formula  case  functional  remark  ¹³⁹La isotropic hyperfine coupling constant [MHz]  anisotropic ¹³⁹La hyperfine coupling constant b (A∥ = a + 2b) [MHz]
A-type La2O3  O_i, charge -1, spin 1/2, about C2h symmetry, nucleus: La with 8 O at 2.39 to 2.83 Å, 2.69 Å from the atom with the most spin, mean of 2 alike  PBEsol on HSE06 geometries  this charge is never the stable one; the isotropic part lacks core polarization  -17.3  2.61